formula, space group, case, theory, remark, maximum local spin moment [μ_B]
cubic Ba2TbSbO6, "Fm-3m, no. 225", "(110) face, 6.0 Å thick layer", DFT-HSE06, -, 5.816
monoclinic MnC6N6H8O2, "C2/m, no. 12", -, LDA+U, -, 4.575
monoclinic BaCuCrTe3, "P21/m, no. 11", "(010) face, 10.5 Å thick layer", HISS, -, 3.624
monoclinic KCr3S5, "C2/m, no. 12", -, DFT (LDA), not the ground state, 3.240
hexagonal MnSn, "P6/mmm, no. 191", "(10-11) face, 4.2 Å thick layer", optB86b-vdW, -, 3.578
trigonal CoPt2Ni3, "P-3m1, no. 164", "(10-10) face, 9.1 Å thick layer", HSE12s, "doubtful: the run may have ended in a false, metastable or unconverged electronic or spin state", 2.519
monoclinic Sr2GeO4, "P21/c, no. 14", "Bi(Sr) (8-fold site), substituted fraction x = 1/8", DFT-HSE06, "doubtful: differences from other cells or methods may come from unequal k-meshes, smearings or other settings", 0.200
monoclinic Ba2CN2BrI, "Cm, no. 8", "N(Br)^{×}, periodic cell with 28 atoms", TASK, "doubtful: differences from other cells or methods may come from unequal k-meshes, smearings or other settings", 1.276
La2ZnRhO6, P21/c, "(010) surface, 11.3 Å film", DFT-r2SCAN, -, 0.542
wurtzite-derived Mg2PN3, -, "Re(Mg), substituted fraction x = 1/16", HISS, "doubtful: differences from other cells or methods may come from unequal k-meshes, smearings or other settings", 1.611
MnSn2O2Cl2, C2/m, "sheet, 1 layer", DFT (LDA), not the ground state, 4.331
monoclinic BaAgVTe3, "P21/m, no. 11", "(001) face, 9.5 Å thick layer", HISS, -, 2.220
paramontroseite VO2, -, -, DFT-HSE06, -, 0.884
beta-BiTaO4, -, "Cr(Bi) (site 1 of 2), substituted fraction x = 1/4", PBEsol+U, "doubtful: differences from other cells or methods may come from unequal k-meshes, smearings or other settings", 2.991
Al15SiP12As4, Imm2, -, DFT-PBEsol, doubtful, 0.016
Cu4As4ClF19, P1, -, rVV10, not the ground state, 0.728
tetragonal Cs2UI2Br4, "I4/mmm, no. 139", -, rMS-RPBEl, -, 2.050
double perovskite Ca2CoWO6, -, -, DFT-r2SCAN, -, 2.640
Ca2Al2O5, Ima2, "Re substituting for Al (4-fold site), 1 in 8", DFT-PBEsol, doubtful: two programs disagree under PBEsol, 0.848
monoclinic HfVO4, "P2/c, no. 13", -, DFT-HSE06, -, 0.831
double perovskite In2MnNiO6, -, "(010) face, 8.0 Å thick layer", vdW-DF2, -, 2.751
triclinic CrZnSF5, "P1, no. 1", "Al(Zn) (4-fold site), substituted fraction x = 1/4", DFT-r2SCAN, -, 2.539
tetragonal FeBi2, "I4/mcm, no. 140", "(101) face, 4.4 Å thick layer", DFT-HSE06, doubtful: the result may have an error that comes from the set-up or the analysis, 3.086
SrCa2CuF8, P-1, -, LDA+U, -, 0.735